[DFT-r2SCAN] hexagonal titanium diboride: volumetric heat capacity at 298 K in the harmonic approximation (r2SCAN) = 2.81 MJ/(m³·K)
[derived from harmonic phonons (r2SCAN, with PBEsol+U's Born charges)] triclinic Li3FeMoO5 in P1: volumetric heat capacity at 298 K in the harmonic approximation (r2SCAN) = 3.54 MJ/(m³·K)
[DFT-r2SCAN] MgBe2N2 in P-3m1: volumetric heat capacity at 298 K in the harmonic approximation (r2SCAN) = 3.09 MJ/(m³·K)
[DFT-r2SCAN] tetragonal Li2CaF4 in I4/mmm: volumetric heat capacity at 298 K in the harmonic approximation (r2SCAN) = 3.29 MJ/(m³·K)
[DFT-r2SCAN] orthorhombic Li8Ca3MgF16 in Pmm2: volumetric heat capacity at 298 K in the harmonic approximation (r2SCAN) = 3.31 MJ/(m³·K)
[DFT-r2SCAN] alpha-LiGaO2 in R-3m: volumetric heat capacity at 298 K in the harmonic approximation (r2SCAN) = 3.56 MJ/(m³·K)
[derived from harmonic phonons (r2SCAN, with PBEsol's Born charges)] orthorhombic LiCuF4 in Cmmm: volumetric heat capacity at 298 K in the harmonic approximation (r2SCAN) = 3.26 MJ/(m³·K)
[DFT-r2SCAN] rhombohedral BeGeF6 in R-3: volumetric heat capacity at 298 K in the harmonic approximation (r2SCAN) = 3.25 MJ/(m³·K)